Q: What does B2GP-PLYP-D3(BJ)//ωB97X-D3(BJ) give for the gas-phase dissociative electron attachment e⁻ + In(tBu)2 → In(tBu)⁻ + tBu (remark: not checked against measurements)?
A: The thermochemical threshold energy at 0 K is 0.42 eV.

Q: What does LAK on r²SCAN geometries give for an O atom (bonded to 3 In and 1 Zn; to 3 In without the defect; 3.64 Å from the defect) at interstitial H (charge -1; as a hydroxyl; nearest metals In at 2.4 Å, In at 2.6 Å, In at 2.6 Å, In at 2.9 Å and In at 3.0 Å) in amorphous indium zinc oxide with an atomic In:Zn ratio of 5:1 (remark: such values missed their lab check; a learned potential made the glass; it may ionize in a larger cell; metals trap two of the electrons, and in HSE06 such forms are almost never as stable as charge +1; includes a lasting rearrangement of the glass)?
A: The quadrupole coupling C_Q of ¹⁷O is 3.18 MHz.

Task: estimate the r²SCAN on r²SCAN+rVV10 geometries result for a Cl atom (bonded to Mo; one of 2 alike) of intact adsorbed MoOCl4 on (111)-oriented TiN with O on every N site of the next growth layer and H attached to one of every three such O atoms (areal coverage of 1.08 per square nanometer) (remark: an idealized termination; a bond of the surface opens; a charge-transfer final state, so the main line may lie higher).
Answer: Bader charge of Cl (with the core hole, counting its charge) 0.03 e and adsorbate's gain of Bader electrons with the core hole (which overstates the charge transfer) 0.79

Task: estimate the r²SCAN + T-matrix and Boltzmann transport result for a C(Al) center in AlN (+1 charge state, 1 × 10²⁰ defects per cm³, excluding phonon scattering by free carriers) (remark: this method missed its lab check on dopants that give free carriers).
Answer: mean phonon-defect scattering rate from the mass change alone (2 THz) 0.033 ns⁻¹, mean phonon-defect scattering rate from the mass change alone (3 THz) 0.16 ns⁻¹, mean phonon-defect scattering rate from the mass change alone (4 THz) 0.51 ns⁻¹, mean phonon-defect scattering rate from the mass change alone (6 THz) 2.7 ns⁻¹, mean phonon-defect scattering rate from the mass change alone (8 THz) 15 ns⁻¹ and mean phonon-defect scattering rate from the mass change alone (12 THz) 57 ns⁻¹

Task: estimate the optB88-vdW//r²SCAN+rVV10 result for the reaction Ru(tmm)(CO)3 → C7H5O3Ru* + H* (by C-H scission; Ru(tmm)(CO)3 = tricarbonyl(trimethylenemethane)ruthenium) at a full inhibitor layer of 3-hexyne (bound by hexyne → C6H9* + ½ H2; 3.4 per nm²), less one molecule per cell, on bare Co(0001) surface (cell footprint 1.47 nm²) (remark: not checked against measurements; the reference layer relaxed to a lower form).
Answer: reaction energy (from the separated reactants to the adsorbed products) -0.39 eV

Task: estimate the HSE result for an O(i) center in cassiterite (SnO2) (lowest formation energy configuration for each q) (remark: the supercell may bias an open shell's anisotropy; not checked against measurements).
Answer: lowest principal value of the elastic dipole (positive if it expands the crystal) (charge +1, Fermi level at the valence band top) -3.1 eV, middle principal value of the elastic dipole (positive if it expands the crystal) (charge +1, Fermi level at the valence band top) 14.3 eV and highest principal value of the elastic dipole (positive if it expands the crystal) (charge +1, Fermi level at the valence band top) 24.6 eV

Q: What does LC-ωPBE-D3(BJ)/SMD//B3LYP-D4 with no outer waters give for the aqueous conversion of [Al(C6H13NO4)(OH)(H2O)4]²⁺ (octahedral, singlet, ligand bound by 1 carboxyl O, protonated at alcohol O ×2 and amine N) to [Al(C6H12NO4)(H2O)2]²⁺ (octahedral, singlet, ligand bound by 2 alcohol OH, 1 amine N and 1 carboxyl O, protonated at coordinated alcohol O ×2) (balanced by liquid water; ligand, in any protonation state: bicinate) (remark: not checked against measurements)?
A: The standard Gibbs energy change at 25 °C is -28.4 kJ/mol.

Q: What does r²SCAN+rVV10 give for SOCl2 on hydroxylated monoclinic ZrO2(-111) with 4.5 bridging OH per nm² (coverage 0.75 per nm², reacted: split into SO (on O and Zr), HCl (with H from the surface, on Zr) and Cl (on Zr), 2 S-Cl bonds opened) (remark: not checked against measurements; other products may be lower)?
A: The reactive adsorption energy from the gas (negative if exothermic) is -2.93 eV.

Task: estimate the RPBE//r²SCAN+rVV10 result for the reaction SnCl4(g) + H* → SnCl3* + HCl(g) (exchange with a surface group; the two bonds swap partners) at a surface Si atom on H:Si(111) surface (calculated in a cell of 1.15 square nanometers) (remark: not checked against measurements; other bonds change too).
Answer: activation barrier (from the adsorbed state) 2.24 eV, transition-state energy (relative to the separated reactants) 2.44 eV, reverse barrier (from the adsorbed products) 2.15 eV and overall barrier (largest rise from any state to a later one, desorption included) 2.44 eV

Task: estimate the HSE result for interstitial O in InGaZnO4 [P2/m] (Ga and Zn ordered in rows, charge -1, spin 1/2, about Cs symmetry, nucleus: Ga with 5 O at 1.82 to 2.09 Å, 3.35 Å from the atom with the most spin) (remark: this charge is never the stable one; the state is in doubt).
Answer: quadrupole coupling eQVzz/h of ⁶⁹Ga 16.6 MHz, field-gradient asymmetry η 0.50, net spin on the atom (in its Voronoi cell) -0.003 electrons, net s spin on the atom (in its PAW sphere) -0.003 electrons, net p spin on the atom (in its PAW sphere) -0.003 electrons and net d spin on the atom (in its PAW sphere) 0.003 electrons

Task: estimate the optB88-vdW//rev-vdW-DF2 result for the reaction cyclo[CH2CH2CH2CH2CH2CH2]* → cyclo[CH2CH2CH2CH2CH2CH]* + H* on Si-terminated tetragonal MoSi2(112) (remark: not checked against measurements).
Answer: reaction energy (each species adsorbed separately) -0.74 eV

Task: estimate the scalar-relativistic LDA result for an isolated Al⁰–Cs⁰ atom pair (b = 0 trajectory on the lowest electronic state found, as a function of relative translational energy) (remark: not checked against measurements).
Answer: distance of closest approach (at 1 eV) 2.303 Å, distance of closest approach (at 3 eV) 2.078 Å, distance of closest approach (at 10 eV) 1.758 Å, distance of closest approach (at 30 eV) 1.446 Å, distance of closest approach (at 100 eV) 1.089 Å and distance of closest approach (at 300 eV) 0.801 Å

Task: estimate the PW6B95-D3(BJ)//ωB97X-D3(BJ) result for the reactant complex of the gas-phase reaction CH3C(O)OH + Si(NH2)4 → NH3 + Si(NH2)3(OC(O)(CH3)) (singlet; second reactant: a molecular model of an amino group; surface modeled: silicon nitride) (remark: not checked against measurements).
Answer: enthalpy at 298 K relative to the separated reactants -42.9 kJ/mol

Q: What does rev-vdW-DF2 give for the conversion of hexafluoroacetylacetonate and NH3 to hexafluoroacetylacetone (enol) and NH2 on iridium (111) (all species adsorbed) (Hhfac: hexafluoroacetylacetone (enol), hfac: hexafluoroacetylacetonate) (remark: this method missed its lab check; a lower minimum lies just before the saddle)?
A: The activation barrier from the separately adsorbed reactants is 0.77 eV.

Q: What does HSE give for an adatom of Pd on free-standing monolayer h-BN (remark: such values missed their lab check)?
A: The transition level above valence band (+1/0) is 0.33 eV, the transition level relative to the vacuum level (+1/0) is -6.24 eV, the transition level above valence band (0/-1) is 5.20 eV and the transition level relative to the vacuum level (0/-1) is -1.37 eV.

Task: estimate the ωB97M-V//ωB97X-D3(BJ) result for the gas-phase dissociative electron attachment e⁻ + BH2(SiMe3) → BH(SiMe3)⁻ + H (remark: not checked against measurements).
Answer: thermochemical threshold energy at 0 K 3.45 eV